Computed values

Compound; Space group; Case; Theory; Remark; Result
Au3CuSn4; P2/m; -1.5% uniaxial strain along [001]; r²SCAN; -; "mean density of states in a window of roughly ±0.2 eV centred on E_F 0.319 states/eV per atom; total energy per atom referenced to zero strain 0.719 meV per atom; tension-positive uniaxial stress -0.791 GPa"
NaCl-type YAs; -; -; AM05; -; mean density of states in a window of roughly ±0.2 eV centred on E_F 0.119 states/eV per atom
HfTe2; P-3m1; -; DFT-LDA; -; "mean density of states in a window of roughly ±0.2 eV centred on E_F 0.315 states/eV per atom; average electron speed at the Fermi level 5.567 10⁵ m/s"
VMoS4; -; sheet; LDA (VWN); -; mean density of states in a window of roughly ±0.2 eV centred on E_F 0.542 states/eV per atom
PtPdNi2Si4; Pm; (010) plane strained biaxially by -3.6%; GGA-PBE; -; "mean density of states in a window of roughly ±0.2 eV centred on E_F 0.317 states/eV per atom; total energy per atom referenced to zero strain 17.63 meV per atom; average in-plane stress (tensile positive) -6.062 GPa"
Ca3In3CdPb; R-3m; -; RPBE; -; mean density of states in a window of roughly ±0.2 eV centred on E_F 0.576 states/eV per atom
HfTiTe4; P-3m1; -0.5% uniaxial strain along [11-20]; PBE+D3(BJ); -; "mean density of states in a window of roughly ±0.2 eV centred on E_F 0.394 states/eV per atom; total energy per atom referenced to zero strain 0.164 meV per atom; tension-positive uniaxial stress -0.378 GPa"
Fe2CoPd2Ni3; Pmm2; -; r²SCAN; -; "mean density of states in a window of roughly ±0.2 eV centred on E_F 0.481 states/eV per atom; spin polarisation in the vicinity of the Fermi level -35.91 %; largest on-site spin moment 3.317 Bohr magnetons"
CsCl-type YRh; -; -; optB86b-vdW; doubtful; "mean density of states in a window of roughly ±0.2 eV centred on E_F 0.364 states/eV per atom; average electron speed at the Fermi level 3.615 10⁵ m/s"
TiNbCo4; F-43m; (111) plane strained biaxially by +1.2%; GGA-PBEsol; -; "mean density of states in a window of roughly ±0.2 eV centred on E_F 1.490 states/eV per atom; spin polarisation in the vicinity of the Fermi level -5.76 %; largest on-site spin moment 0.332 Bohr magnetons; average in-plane stress (tensile positive) 5.457 GPa"
MoFe2B4; Immm; uniaxially strained by +1.5% along [001]; GGA-PBEsol; -; "mean density of states in a window of roughly ±0.2 eV centred on E_F 0.545 states/eV per atom; spin polarisation in the vicinity of the Fermi level -63.46 %; largest on-site spin moment 0.747 Bohr magnetons; total energy per atom referenced to zero strain 2.724 meV per atom; tension-positive uniaxial stress 7.065 GPa"
gamma-MoC; P-6m2; at 3 GPa; GGA-PBE; -; "mean density of states in a window of roughly ±0.2 eV centred on E_F 0.214 states/eV per atom; average electron speed at the Fermi level 5.554 10⁵ m/s; direction-averaged ω_p 4.197 eV; intraband plasma energy for polarisation parallel to the basal plane 4.355 eV; c-axis Drude plasma frequency 3.862 eV; ρ_0λ averaged over transport directions 16.47 10⁻¹⁶ Ω m²"
NiCu2Al; Cmmm; (010) plane strained biaxially by -1.5%; GGA-PBE; -; "mean density of states in a window of roughly ±0.2 eV centred on E_F 0.504 states/eV per atom; average electron speed at the Fermi level 4.795 10⁵ m/s; total energy per atom referenced to zero strain 2.172 meV per atom; average in-plane stress (tensile positive) -1.883 GPa"
h-TiAl2; -; +1.8% shear deformation between [010] and [100]; SCAN; -; mean density of states in a window of roughly ±0.2 eV centred on E_F 0.397 states/eV per atom
SnZr2CGe2; I-4m2; (001) plane strained biaxially by -3%; r²SCAN; -; "mean density of states in a window of roughly ±0.2 eV centred on E_F 0.405 states/eV per atom; average in-plane stress (tensile positive) -2.178 GPa"
HfMoN2; P-6m2; under 6 GPa; LAK; -; "mean density of states in a window of roughly ±0.2 eV centred on E_F 0.221 states/eV per atom; average electron speed at the Fermi level 2.107 10⁵ m/s"
Ti2MnCo; P4/mmm; -; r²SCAN; -; "mean density of states in a window of roughly ±0.2 eV centred on E_F 0.376 states/eV per atom; average electron speed at the Fermi level 2.763 10⁵ m/s"
Fe2CoCu; Pmmm; same cell size and shape as Fe2CoPd; WC; -; "mean density of states in a window of roughly ±0.2 eV centred on E_F 0.982 states/eV per atom; average electron speed at the Fermi level 2.513 10⁵ m/s; spin polarisation in the vicinity of the Fermi level -64.96 %; largest on-site spin moment 2.655 Bohr magnetons"
HfZr3C3N; R3m; +0.8% biaxial strain in the (0001) plane; rev-vdW-DF2; -; mean density of states in a window of roughly ±0.2 eV centred on E_F 0.162 states/eV per atom
Ni2AgSn; Fm-3m; [111] axis strained by +3%, remaining dimensions unchanged; WC; -; "mean density of states in a window of roughly ±0.2 eV centred on E_F 0.569 states/eV per atom; average electron speed at the Fermi level 6.116 10⁵ m/s"
SnWS4; P2/m; under 1 GPa; DFT-LDA; -; mean density of states in a window of roughly ±0.2 eV centred on E_F 0.292 states/eV per atom
HfZr4N5; Immm; -; GGA-PBEsol; -; mean density of states in a window of roughly ±0.2 eV centred on E_F 0.308 states/eV per atom
Ni6In2BiSb; Pmm2; -; SCAN; -; mean density of states in a window of roughly ±0.2 eV centred on E_F 0.556 states/eV per atom
zinc blende SnSb; -; -; GGA-PBEsol; -; "mean density of states in a window of roughly ±0.2 eV centred on E_F 1.054 states/eV per atom; average electron speed at the Fermi level 4.663 10⁵ m/s"